Computed values

At the DD-PBE0 on HSE06 geometries level, the S-N pair (S(Si)–N(Si)) in diamond cubic Si [Fd-3m, #227] (charge 0, spin 1/2, about C3v symmetry, nucleus: Si with 4 Si at 2.35 to 2.41 Å, 5.92 Å from the atom with the most spin, mean of 6 alike) (remark: the cell is far too small for this state; sensitive to the k-mesh; rough, as it's sensitive to the k-mesh; the isotropic part lacks core polarization) shows a ²⁹Si a_iso of -13.1 MHz and an axial component b of the ²⁹Si hyperfine tensor (A∥ = a + 2b) of -0.47 MHz.